First-principles data

Calculations on monoclinic ordered ZnCuSn1.5Si0.5P4 (C2, No. 5) with HSE (remark: doubtful: it includes the strain energy of another functional's geometry) yield an energy of mixing from Zn4Sn3SiP8 and Cu4Sn3SiP8 in the C2 structure of 19.01 meV/atom.

With r2SCAN+rVV10, we obtain for a rhenium atom occupying a bismuth lattice site (Re(Bi)) in tetradymite-type Bi2Se2Te (1 in 14) a net spin moment of the cell of 2 μB.

Calculations on the cubic Bi2Pd (110) surface (Fm-3m, No. 225) (14.3 Å film) with GGA-PBEsol yield a work function of 4.30 eV.

With r2SCAN+SOC, we obtain for In substituting for Si in SrNiSi2 (R-3m) (1 in 16) (remark: doubtful: it includes the strain energy of another functional's geometry) a substitution energy of 0.99 eV.

Calculations on P substituting for N in Y9In3N2 (P-3m1) (1 in 4) with r²SCAN yield a density of states within about 0.4 eV of the Fermi level of 0.704 states/eV per atom.

With vdW-DF2, we obtain for a neutral arsenic-site vacancy (V(As)) (site 3 of 6) in triclinic InGa3Al2As6 (P1, No. 1) (24-atom cell) a calculated gap between filled and empty levels of 0.000 eV.

Calculations on the tetragonal Cs2TcBr4I2 (100) surface (I4/mmm, No. 139) (3.9 Å film) with HISS yield a calculated band gap of 0.00 eV.

Calculations on the hexagonal LaZnSi (11-20) surface (P63/mmc, No. 194) (8.3 Å film) with HSE (remark: doubtful: it includes the strain energy of another functional's geometry) yield a surface energy of 1.35 J/m².